r²SCAN run on LaGd₃S₆ (P2₁/m), 155Gd Mössbauer resonance finished: mean IS (vs. SmPd₃ source) = 0.51 mm/s